Computed values

formula, space group, case, theory, remark, result
alpha-quartz SiO2, P3221, "Y on Si's site, charge +1, spin 1, about C1 symmetry", DD-PBE0 on HSE06 geometries, "a lower, rearranged state exists", net spin on all the O atoms 2.01 electrons; net spin on all the Si atoms 0.00 electrons; net spin on all the Y atoms -0.01 electrons
O dangling bond (backed by two Hf) with Cl in place of the O near the interface of amorphous HfO2 on monolayer WSe2, -, at a depth of 1.5 Å in amorphous HfO₂ from interface 1, HISS, one site in one model; not checked against measurements, passivation reaction energy (negative if exothermic) exchanging atoms with Cl2 molecules and O2 molecules (Fermi level at mid-gap of monolayer WSe2) 1.52 eV
gas-phase electron-impact dissociative ionization TeHBr + e⁻ → Br⁺ + TeH + 2e⁻, -, -, B2GP-PLYP-D3(BJ)//ωB97X-D3(BJ), not checked against measurements, thermochemical threshold energy at 0 K 13.66 eV
"freestanding (001)-oriented Hf₀.₅Zr₀.₅O₂ thin film 6 cation layers thick, cut from the ferroelectric orthorhombic Pca2_1 phase", -, "P ∥ c, alt. Hf/Zr planes, 1×2 cell, 1 O²⁻ per 53 Å² relocated from (−) face to (+) face", r²SCAN on r²SCAN+rVV10 geometries, not checked against measurements, energy of the crystal that it was cut from relative to the bulk monoclinic (P21/c) phase 55.3 meV per cation
low-density amorphous structure of InGaZnO₄ at 5.53 grams per cubic centimetre, -, "O atom (bonded to 3 In and 1 Ga; 3.80 Å from the defect) at interstitial H (charge +1; as a hydroxyl; nearest metals Zn at 2.4 Å, Ga at 2.5 Å, Ga at 2.5 Å, In at 2.6 Å and In at 3.0 Å)", r2SCAN, such values missed their lab check; a learned potential made the glass, quadrupole coupling C_Q of ¹⁷O 2.75 MHz; field-gradient asymmetry η 0.77
gas-phase dissociation HfCl4(py)⁺ → HfCl4⁺ + pyridine, -, py: pyridine, ωB97M-V//ωB97X-D3(BJ), not checked against measurements, dissociation energy at 0 K 2.90 eV
KNbO₃(001) thin-film capacitor (polar tetragonal P4mm phase) with TiC(001) electrodes at zero bias (short circuit), -, "16 cation planes thick, ending in NbO2 below and KO above, rock-salt TiC strained to fit the film, abrupt single-domain model, polarized toward the top interface, at the interface that the polarization points away from", r²SCAN+rVV10, not checked against measurements; the electrode is strained by up to 8.1%, areal density of contacts from the film's O to the electrode's Ti 12.7 per nm²; shortest length of contacts from the film's O to the electrode's Ti 2.18 Å; mean length of contacts from the film's O to the electrode's Ti 2.19 Å; areal density of contacts from the film's Nb to the electrode's C 6.3 per nm²; shortest length of contacts from the film's Nb to the electrode's C 2.20 Å; mean length of contacts from the film's Nb to the electrode's C 2.20 Å
polar orthorhombic (Pca21) ZrO2 with La on 3.12% of the cation sites and F on 1.56% of the anion sites, -, "stress-free, one quasi-random Zr31LaO63F cell", r²SCAN+rVV10, -, mean Born effective charge of La 4.34 e; mean Born effective charge of Zr 5.36 e; mean Born effective charge of O -2.68 e; mean Born effective charge of F -1.62 e
free pair of neutral potassium and indium atoms, -, "head-on impact, CM-frame energies, lowest electronic state obtained", scalar-relativistic Hartree-Fock, not checked against measurements, distance of closest approach (at 1 eV) 2.588 Å; distance of closest approach (at 3 eV) 2.212 Å; distance of closest approach (at 10 eV) 1.799 Å; distance of closest approach (at 30 eV) 1.457 Å; distance of closest approach (at 100 eV) 1.111 Å; distance of closest approach (at 300 eV) 0.834 Å
a-Al₂O₃/a-In₃GaZn₂O₈ interface with a nearby oxygen vacancy, -, "distance to interface 2 = 1.4 Å, in a-Al₂O₃, Al coordination number 3", TASK, one site in one model; a metastable level in HSE06; includes a wider rearrangement of the stack; not converged with the cell's size; the same calculation in HSE06 missed its lab check, transition level above valence band of amorphous In3GaZn2O8 (+1/0) 1.94 eV
gas-phase reaction ZnMe2(NH2Me) → ZnMe2 + MeNH2, -, -, a collision-limit estimate on CCSD(T)//PBE0-D3(BJ), not checked against measurements, log10 of an upper bound on the high-pressure rate constant in s⁻¹ (200 °C) 12.7
beta-Ga₂O₃, -, "C–H defect pair (C_O–Hᵢ), lowest-energy configuration for each charge state", r2SCAN, not checked against measurements, "lowest principal value of the elastic dipole (positive if it expands the crystal) (charge +1, Fermi level at the valence band top) -1.3 eV; middle principal value of the elastic dipole (positive if it expands the crystal) (charge +1, Fermi level at the valence band top) 12.3 eV; highest principal value of the elastic dipole (positive if it expands the crystal) (charge +1, Fermi level at the valence band top) 14.1 eV"